substitutional Cl on the Al site at the NiAl(110)/Ru(0001) coincidence interface, substituting on the most open Al site, one solute atom per 0.93 nm², matched at 8:15 surface cells, rotated by 30°, Ru strained by -0.2% and -2.2% by r2SCAN meta-GGA (remark: not checked against measurements; an idealized interface, with no sites tried inside the Ru) -> segregation energy from a substitutional site in bulk NiAl (negative if bound) -0.76 eV
the gas-phase ion-pair formation e⁻ + Mg(tBu)Cl → Mg(tBu)⁺ + Cl⁻ + e⁻ by B2GP-PLYP-D3(BJ)//ωB97X-D3(BJ) (remark: not checked against measurements) -> thermochemical threshold energy at 0 K 7.39 eV
(101)-oriented α-cristobalite SiO2 with a single-silanol surface concentration of 4.9 × 10¹⁴ cm⁻², O atom (in Cl4HMoO; bonded to H and Mo; donating an H bond to O) of the adsorbed product of the step O-H* + MoOCl4 → O-MoCl4(OH)*, coverage 0.61 per nm² by r²SCAN ΔSCF on r²SCAN+rVV10 geometries (remark: its lab check passed, but had no case like this; the product may have lower forms) -> core-level O 1s binding energy (from the vacuum level of the adsorbate-free surface, calibrated to one measured line) 537.74 eV, core-level O 1s binding-energy shift (relative to the substrate's own line) -0.23 eV, initial-state part of the O 1s shift (relative to the substrate's own line) 1.39 eV, final-state (screening) part of the O 1s shift (relative to the substrate's own line) -1.62 eV
amorphous SiOCN with 11 at.% H (Si40O40N18C10H14 model), one CH4 molecule, at one cell's lowest site, centred 2.79 Å from the nearest atom of the undisturbed glass, closest contact H to H 2.25 Å by r²SCAN on r²SCAN+rVV10 geometries (remark: not checked against measurements; the glass is a bond-switching model) -> solution energy (from the free gas, negative if bound) -0.12 eV
CH3C(O)CHC(CH2)O adsorbed on Mo(321) by RPBE//rev-vdW-DF2 (remark: the same calculation in rev-vdW-DF2 missed its lab check) -> formation energy (against CH4(g), H2O(g) and H2(g)) 4.60 eV
HF-covered Si(110):H (one H atop each top-layer Si atom, 3.2 adsorbed HF per nm²), 1.25 nm² cell by HSE06//r²SCAN+rVV10 (remark: a rebuilt layer, which a real surface needn't reach; r2SCAN+rVV10 missed its lab check on level shifts) -> highest occupied level of the slab's upper half (relative to vacuum) -5.52 eV, lowest unoccupied level of the slab's upper half (relative to vacuum) -3.78 eV
B at the (21-31) twin boundary in hcp Ru, interstitial, 1.07 solute atoms per nm² by LAK + Landauer transport (remark: the same calculation in r2SCAN missed its lab check on pure metals' clean boundaries; may not be converged) -> specific resistance added to the clean boundary's -0.018 fΩ m², specific resistance 0.761 fΩ m², mean electron reflection probability 53.6 %, Landauer conductance per area 0.7049 ×10¹⁵ S/m²
Cl⁻ + IrFCl⁺ ion-pair channel of gas-phase IrFCl2 under electron impact by B2GP-PLYP-D3(BJ)//ωB97X-D3(BJ) (remark: not checked against measurements) -> thermochemical threshold energy at 0 K 9.15 eV
the gas-phase silylation NbCl5 + SiH4 → Nb(SiH3)Cl4 + HCl by ωB97M-V//ωB97X-D3(BJ) (remark: not checked against measurements) -> reaction enthalpy at 298 K 84.2 kJ/mol, Gibbs energy of reaction at 100 °C and 1 bar 76.1 kJ/mol, Gibbs energy of reaction at 200 °C and 1 bar 73.9 kJ/mol, Gibbs energy of reaction at 300 °C and 1 bar 71.6 kJ/mol, Gibbs energy of reaction at 400 °C and 1 bar 69.2 kJ/mol
NbCp(CO)4 adsorbed on Si-terminated NbSi2(10-12) precovered with 15.6 Nb per nm², 2.05 nm² cell by r²SCAN+rVV10//rev-vdW-DF2 (remark: the same calculation in rev-vdW-DF2 missed its lab check on clean surfaces; the surface itself rearranges; it may split as it lands) -> adsorption energy (negative if bound) -9.98 eV
4H-SiC in P63mc, P on Si's site next to interstitial O, 4H polytype, charge +1, on the Si site with 4 C at 1.88 to 1.89 Å and the C site with 4 Si at 1.88 to 1.90 Å by r2SCAN meta-GGA (remark: such values missed their lab check) -> initial-state C 1s binding-energy shift from the perfect crystal (one atom 2.8 Å from the defect's centre, the lower in value of 2 sorts there) 0.38 eV, initial-state C 1s binding-energy shift from the perfect crystal (one atom 2.8 Å from the defect's centre, the higher in value of 2 sorts there) 1.11 eV, initial-state Si 2p binding-energy shift from the perfect crystal (one atom 2.9 Å from the defect's centre) 0.57 eV, initial-state C 1s binding-energy shift from the perfect crystal (one atom 3.0 Å from the defect's centre) 0.39 eV, initial-state Si 2p binding-energy shift from the perfect crystal (one atom 3.2 Å from the defect's centre) 0.59 eV, initial-state C 1s binding-energy shift from the perfect crystal (one atom 3.5 Å from the defect's centre) -0.03 eV
YRhGa intermetallic in Pnma, orthorhombic, r2SCAN structure, axes b < a < c by r2SCAN meta-GGA -> mean Fermi velocity 4.45 ×10⁵ m/s
indium gallium zinc oxide InGaZnO$_{4}$ in P2/m, technetium at the gallium position, ordered cation arrangement, net magnetization 3 μB (q = +1), 4 μB (q = 0) by HSE06 hybrid DFT (remark: from an extrapolated curve; such barriers missed their lab check, and real ones can be far lower) -> Marcus capture barrier (electron capture at charge +1) 0.19 eV, Marcus capture barrier (hole capture at charge 0) 0.36 eV
carbon-depositing step CH3C(C)O* → CH3CO* + C* on the (111) face of nickel by optB88-vdW//rev-vdW-DF2 (remark: the same calculation in rev-vdW-DF2 missed its lab check) -> activation barrier from the adsorbed reactant 1.13 eV
splitting of chemisorbed SiCl2F2 into adsorbed SiCl2F and a fluorine adatom on Si-terminated TaSi2(10-12) by rev-vdW-DF2 (remark: not checked against measurements) -> reaction energy (each species adsorbed separately) -0.40 eV
Ir in Fm-3m, cubic, substitutional Re on the Ir site at the 1/2⟨110⟩ 60° dislocation, Burgers vector 1/2⟨110⟩, line along ⟨110⟩, glide plane (111), one defect per 8.1 Å of line by GGA-PBEsol (remark: the same calculation in r2SCAN missed its lab check in other metals) -> binding energy to the dislocation (positive if they attract) 0.15 eV
reaction CoCp(CO)2* → Co(cyclo[CCHCHCHCH])(CO)2* + H* on Si-terminated CoSi2(111) precovered with 1.3 Co(Cp) per nm², 1.49 nm² cell by harmonic transition-state theory on optB88-vdW//rev-vdW-DF2 (remark: the same calculation in rev-vdW-DF2 missed its lab check on clean surfaces' barriers) -> log10 of the backward rate constant in s⁻¹ (300 °C, per site at unit coverages) 5.3, log10 of the reaction probability per collision from the gas (300 °C, if the layer doesn't block it) -1.4
titanium silicide Ti5Si3 in P63/mcm, hexagonal, (10-10) surface plane, outer planes as cut: Ti2/Si2/Si2/Ti2 at depths of 0.0/0.4/1.8/2.1 Å by optB88-vdW//rev-vdW-DF2 (remark: not checked against measurements) -> work function 4.08 eV; vs experiment: Ti5Si3 (P63/mcm): work function 3.71 eV
gas-phase dissociative electron attachment e⁻ + MoCl5(OMe2) → MoCl5⁻ + Me2O by ωB97M-V//ωB97X-D3(BJ) (remark: not checked against measurements) -> thermochemical threshold energy at 0 K -3.73 eV
2D MoS2 (one monolayer thick) after swapping 0.7 S atoms per square nanometre for O, reaction S(surface) + H2O(g) → O(surface) + H2S(g), 1.40 nm² cell by RPBE//r²SCAN+rVV10 (remark: not checked against measurements) -> mean reaction energy (from zero up to this coverage) 0.90 eV
amorphous TiO2 with 4.1×10¹⁴ OH/cm², reaction Ru(tmm)(CO)3 → Ru(tmm)(CO)2* + CO (Ru(tmm)(CO)3 = tricarbonyl(trimethylenemethane)ruthenium) at a full inhibitor layer of acetic acid (bound by AcOH + OH* → C2H3O2* + H2O; 4.1 per nm²), less one molecule per cell,, 1.46 nm² cell by optB88-vdW//r²SCAN+rVV10 (remark: not checked against measurements; from a constrained structure, not a true saddle; one patch of a glass that a learned potential made) -> transition-state energy (relative to the separated reactants) 0.75 eV, activation barrier (from the adsorbed state) 1.72 eV, shift of the transition-state energy by the inhibitor (inhibited less uninhibited surface, each at its best site) 0.02 eV
Si27C18O45H54 supercell representing low-k OSG (SiCOH) with 2 terminal methyls per 3 Si, reaction Si-CH3 + HF → Si-F + CH4 of one molecule with one Si-CH3 bond, at one 1.83 Å bond picked for a low transition state, with the attacked Si bonded to 3 O and 1 C, and the leaving C to 3 H and 1 Si at angles of 110°, 111° and 113° to the bond, with the molecule beside it, before it reacts by r²SCAN+rVV10 (remark: the glass is a bond-switching model) -> distance from the attacked Si to the leaving C 1.83 Å, distance from the attacked Si to the molecule's F 3.55 Å, distance from the molecule's F to the transferred H 0.96 Å, distance from the leaving C to the transferred H 3.27 Å
amorphous In-Ga-Zn-O (In:Ga:Zn = 2:1:1), Ga atom (bonded to 5 O at 1.80 to 2.14 Å), defect-free, quenched sample 2 by r2SCAN meta-GGA (remark: such values missed their lab check; a learned potential made the glass) -> quadrupole coupling C_Q of ⁷¹Ga 16.2 MHz, field-gradient asymmetry η 0.46
MnP-type NiSi(010) with one O adatom per surface cell, 114 Å² surface cell by PBEsol + Boltzmann transport (remark: the same calculation in r2SCAN missed its lab check on pure metals) -> diffuseness 1 - p of electron scattering (share of drift momentum lost, 0 if specular) 0.705, added resistivity times thickness per surface of a thick film (averaged over current directions) 15.33 μΩ cm nm, added resistivity times thickness per surface of a thick film (current along [100]) 11.91 μΩ cm nm, added resistivity times thickness per surface of a thick film (current along [001]) 18.76 μΩ cm nm, diffuse-scattering cross-section per defect 35.5 Å², rise in resistivity times thickness over the clean surface's, scaled to one defect per nm² 7.72 μΩ cm nm